Crystal & Symmetry & System & Method & Remark & Result \\
\hline
YF$_{3}$(s) & Pnma & etch reaction YF3(s) + 3 Hacac(g) → Y(acac)3(g) + 3 HF(g) & RPBE//r2SCAN+rVV10 & only r2SCAN+rVV10 has a lab check's verdict & total reaction energy per atom removed 1.99 eV \\
amorphous SiO2 with 4.1 OH per nm² & - & reaction O-H* + PH2(tBu) → O-PH(tBu)* + H2 (PH2(tBu) = (tert-butyl)phosphine), 1.45 nm² cell, gas at 10 Pa & transition-state theory on r2SCAN+rVV10 & this method missed its lab check on sticking probabilities; one patch of a glass that a learned potential made; the slab has a lower form; with estimated vibrations & log10(r$_{net}$ / s⁻¹) per site at 150 °C, competing reactions neglected -25.0; log10(r$_{net}$ / s⁻¹) per site at 250 °C, competing reactions neglected -20.5; log10(r$_{net}$ / s⁻¹) per site at 350 °C, competing reactions neglected -17.4; log10(r$_{net}$ / s⁻¹) per site at 450 °C, competing reactions neglected -15.2 \\
ZrCp(NMe2)3 adsorbed on hydroxylated wurtzite ZnO(10-10), with 3.0 terminal OH, 3.0 bridging OH and 3.0 H2O per nm² & - & coverage 0.75 per nm², intact & r2SCAN+rVV10 & at best metastable, as a reacted form is lower in r2SCAN+rVV10 & sum of the net atomic Bader charges over the adsorbate 0.08 e; shift in the local vacuum level above the surface upon adsorption -0.11 eV \\
HfO$_{2}$ in the tetragonal P42/nmc structure with Sm replacing 18.8% of the cations, charge-balanced by vacancies on 4.69% of the O sites & - & fully relaxed, single Hf$_{26}$Sm$_{6}$O$_{61}$ SQS & LDA & the same calculation in r2SCAN+rVV10 missed its lab check; the tetragonal cell is distorted, and is tetragonal only on average; the cell is held, and may deform if free; nearer to cubic than to tetragonal & mean static relative permittivity at constant strain 26.7; lowest principal clamped static permittivity ε^S 24.4; intermediate principal static dielectric constant at constant strain 27.3; highest principal static relative permittivity at constant strain 28.4 \\
(0001)-oriented wurtzite Al$_{0.67}$Sc$_{0.33}$N between shorted (111)-oriented platinum electrodes & - & 8 cation planes thick, ordered alloy with zigzag chains of the rarer cation, at +2% biaxial strain, fcc Pt strained to fit the film, abrupt single-domain model, at the interface that the polarization points away from & r2SCAN+rVV10 & not checked against measurements & Al(film)–Pt(electrode) contacts per unit interface area 20.9 per nm²; minimum d(Al–Pt) across the interface (film Al, electrode Pt) 2.99 Å; average contact length d$_{avg}$ from aluminum in the film to platinum in the electrode 3.02 Å \\
rutile (TiO$_{2}$) & - & copper on the titanium site (Cu$_{\mathrm{Ti}}$), charge 0, spin 3/2, about C1 symmetry, nucleus: Ti with 6 O at 1.88 to 2.10 Å, 3.49 Å from the atom with the most spin & HSE06 & hardly checked against measurements for such a metal; a lower, rearranged state exists & principal titanium-47 hyperfine parameter closest to zero -0.39 MHz; ⁴⁷Ti principal hyperfine coupling constant (intermediate in magnitude) -0.55 MHz; largest-magnitude principal value of the ⁴⁷Ti hyperfine tensor -0.93 MHz; core correction A$_{1c}$ to the isotropic ⁴⁷Ti HFCC -0.02 MHz \\
S-doped asymmetric (10 $\bar{6}$ $\bar{4}$ 1)/(8 $\bar{6}$ $\bar{2}$ $\bar{9}$) grain boundary (70°) in hcp Ru & - & putative ground state, 7.94 solutes/nm² & r²SCAN & the solute changed the boundary's structure; a lower structure may exist & d$_{min}$(S-Ru) 2.22 Å; ⟨q$_{Bader}$⟩ of solute S -0.55 e; average volume of Voronoi cells centered on S solute atoms 14.8 Å³ \\
monoclinic Ga$_{2}$O$_{3}$ & - & molybdenum on the gallium site (Mo$_{\mathrm{Ga}}$), most stable geometry for each charge state & HSE06 & not checked against measurements & (+2/+1) thermodynamic transition level above the valence band edge 2.07 eV; pressure coefficient of ε(+2/+1) − E$_{V}$ 3 meV/GPa; pressure coefficient of E$_{C}$ − ε(+2/+1) 44 meV/GPa \\